DFT results

PBEsol predicts that SrZnSb (P63/mmc) has a formation energy from the elements of -0.58 eV atom⁻¹. PET-OMat-S+D3(BJ) (machine-learned potential) gives rhombohedral PSeBr (R3m, no. 160) a formation energy from the elements of -0.23 eV atom⁻¹. r²SCAN predicts that orthorhombic Ni₂ZrTi (Amm2, no. 38) has a formation energy from the elements of -0.40 eV atom⁻¹. SevenNet-l3i5 (machine-learned potential) gives W2RuNi (Pmm2) a formation energy from the elements of 0.03 eV atom⁻¹. GAM gives rhombohedral AlScZn₃S₆ (R3m, no. 160) (remark: doubtful: it includes the strain energy of another functional's geometry) a formation energy from the elements of -0.65 eV atom⁻¹. PBEsol gives cubic Ru₃Ti (Pm-3m, no. 221) a formation energy from the elements of -0.18 eV atom⁻¹. r²SCAN predicts that tetragonal SnCa₂GeAs₄ (I-4, no. 82) has a formation energy from the elements of -0.61 eV atom⁻¹. r2SCAN+SOC gives Ba2Ir (P63mc) a formation energy from the elements of -0.10 eV atom⁻¹. r²SCAN gives orthorhombic Ga₂ZnGeN₄ (Pmm2, no. 25) a formation energy from the elements of -0.43 eV atom⁻¹. optPBE-vdW gives Mg2CdSe3 (Cc) a formation energy from the elements of -1.10 eV atom⁻¹. r²SCAN predicts that RuNi3 (I4/mmm) has a formation energy from the elements of 0.14 eV atom⁻¹. r²SCAN predicts that cubic BiLi₂IO₆ (Fm-3m, no. 225) (remark: doubtful: two programs disagree under PBEsol) has a formation energy from the elements of -1.02 eV atom⁻¹.